Simulation summary

Formula, System, Method, Remark, Mean ICOHP of the intact back bonds to Cu before the modification (surface Cu bonded to 1 Cl of the added atoms) [eV], Mean ICOHP of the intact back bonds to Cu after the modification (surface Cu bonded to 1 Cl of the added atoms) [eV]
"Cl-covered Cu(100) at a coverage of 15.8 Cl atoms/nm², starting from the clean surface", 1.01 nm² supercell, r2SCAN+rVV10, "a rebuilt layer, which a real surface needn't reach; from a provisional projection", -0.84, -0.84